Calculated properties

When the (010) facet of orthorhombic MgPb2SSe2 (Imm2, no. 44) (8.8 Å film) is calculated with LDA, the ionization potential is 4.55 eV. We ran r²SCAN on a neutral Si vacancy (V_Si) in rhombohedral Ba3Cu3Si2 (R-3m, no. 166) (32-atom cell) and found that its mean outward shift of the defect site's first shell of neighbours is -0.016 Å and its largest shift of a host atom is 0.358 Å. When the (0001) facet of D019 Co3Pt (4.1 Å film) is calculated with r²SCAN, the net magnetic moment is 1.66 μB per atom. We ran r2SCAN+rVV10 on triclinic TaMo11Ir4 (P1, no. 1) (far pair) and found that its density of states within about 0.4 eV of the Fermi level is 0.972 states/eV per atom. We ran GAM on tetragonal Ta3As (I-4, no. 82) (remark: doubtful: it includes the strain energy of another functional's geometry) and found that its formation energy is -0.28 eV per atom. We ran r²SCAN on S substituting for O (site 1 of 3) in CuB2SnO6 (P-1) (1 in 18) and found that its lattice constant a is 4.714 Å, its lattice constant b is 4.771 Å, its lattice constant c is 5.672 Å, its mean distance from the doped site to its nearest neighbour is 1.805 Å and its change in volume per atom is 5.744 %. When the (010) facet of orthorhombic SrMgAu (Pnma, no. 62) (8.9 Å film) is calculated with PBEsol, the surface energy is 0.73 J/m². We ran PBEsol on orthorhombic VAu3 (Pmmn, no. 59) and found that its lattice constant a is 4.650 Å, its lattice constant b is 5.821 Å and its lattice constant c is 4.817 Å. We ran r²SCAN on monoclinic Ba2N2At (C2/c, no. 15) and found that its shortest distance between two atoms is 1.286 Å. When the (11-20) surface of KLiS (P63/mmc) (10.4 Å film) is calculated with HSE06, the calculated band gap is 3.29 eV. We ran PBEsol on a neutral Ge vacancy (8-fold site) in HfGe2 (Cmcm) (30-atom cell) and found that its density of states within about 0.4 eV of the Fermi level is 0.276 states/eV per atom. When tetragonal Zr2AsN (P4/mmm, no. 123) is calculated with r²SCAN, the calculated band gap is 0.00 eV. When C substituting for B in SrCaPt8B2 (P6/mmm) (25% C) is calculated with r²SCAN, the lattice constant a is 5.505 Å, the lattice constant c is 7.502 Å, the mean distance from the doped site to its 6 nearest neighbours is 2.150 Å and the change in volume per atom is -0.266 %. We ran PET-MAD-S 1.6 (machine-learned potential) on Sc4P3S (Cmmm) and found that its volume is 18.5 Å³ per atom. When orthorhombic Pb2SeTe (Imma, no. 74) is calculated with vdW-DF2, the formation energy is -0.54 eV per atom. When the (010) facet of monoclinic LiFeAl2O6 (C2/m, no. 12) (8.4 Å film) is calculated with r²SCAN (remark: not the ground state), the electron affinity is 5.44 eV. When P incorporated on the Sb sublattice (P_Sb) (next to 3 Se and 3 Te) in rhombohedral Sb2Se2Te (R3m, no. 160) (1 in 14) is calculated with r2SCAN+D3(BJ), the lattice constant a is 4.094 Å, the lattice constant c is 29.66 Å, the mean distance from the doped site to its 6 nearest neighbours is 2.957 Å and the change in volume per atom is -0.580 %. We ran PBEsol on tetragonal LaMn4Al8 (I4/mmm, no. 139) (remark: not the ground state) and found that its density of states within about 0.4 eV of the Fermi level is 0.742 states/eV per atom, its spin polarisation near the Fermi level is -10.78 % and its largest spin moment on one atom is 2.172 μB. We ran r²SCAN on a neutral C vacancy (V_C) in monoclinic manganese carbonate (MnCO3) (P2/c, no. 13) (40-atom cell) (remark: not the ground state) and found that its net spin moment of the cell is 36 μB and its largest spin moment on one atom is 4.452 μB. When trigonal Al3B3As4Sb2 (P3m1, no. 156) is calculated with vdW-DF2, the formation energy is 0.06 eV per atom. When Bi incorporated on the Zn sublattice (Bi_Zn) in orthorhombic zinc silicon nitride (1 in 8) is calculated with HSE06, the substitution energy is 5.88 eV. We ran PBEsol on the (11-20) facet of hexagonal Mg2Ni3In (P63/mmc, no. 194) (7.6 Å film) and found that its work function is 3.91 eV. When the (001) facet of tetragonal Mg2PdSn2 (I41/amd, no. 141) (19.6 Å film) is calculated with N12, the work function is 3.68 eV. When Bi substituting for As in Be2SnSiAs4 (I-4) (5% Bi) is calculated with HSE06, the calculated widest gap near the Fermi level is 1.161 eV and the calculated gap between filled and empty levels is 1.161 eV.